Computed values

Within r²SCAN, Al₃Ti₂ [P4/m] is found to have an electronic density of states near the Fermi level (within about 0.2 eV) of 0.571 states/eV per atom.
The (101) surface of NbCu2 [I4/mmm] (10.5 Å film) was studied in BEEF-vdW, where its electronic density of states near the Fermi level (within about 0.2 eV) equals 0.678 states/eV per atom.
Within N12, the (112̄0) facet of Co₂N [P3̄1m] (slab thickness = 9.3 Å) is found to have an electronic density of states near the Fermi level (within about 0.2 eV) of 1.119 states/eV per atom, a spin polarisation near the Fermi level of -30.11 % and a max. atomic spin moment ms of 0.818 μ_B.
Within r2SCAN+D3(BJ), CaSc4Zn5 [P4/mmm] is found to have an electronic density of states near the Fermi level (within about 0.2 eV) of 0.690 states/eV per atom.
A 2D slab of Se₄VZr [P2/m] (2-layer stack) was studied in rVV10+SOC, where its electronic density of states near the Fermi level (within about 0.2 eV) equals 0.519 states/eV per atom, its max. atomic spin moment ms equals 1.242 μ_B and its magnitude of the largest atomic orbital magnetic moment equals 0.029 μ_B.
AlCuMnPt [F4̄3m] was studied in mBEEF, where its electronic density of states near the Fermi level (within about 0.2 eV) equals 0.369 states/eV per atom, its mean Fermi speed equals 7.806 10⁵ m/s, its spin polarisation near the Fermi level equals -18.04 % and its max. atomic spin moment ms equals 3.900 μ_B.
The (112̄0) facet of 1T-PdSe₂ [P3̄m1] (slab thickness = 9.4 Å) was studied in rMGGAC, where its electronic density of states near the Fermi level (within about 0.2 eV) equals 0.207 states/eV per atom.
Within BEEF-vdW, a (101̄1)-oriented film of AgPt (~9 Å thick ({20-21} of the parent hexagonal lattice)) is found to have an electronic density of states near the Fermi level (within about 0.2 eV) of 0.824 states/eV per atom.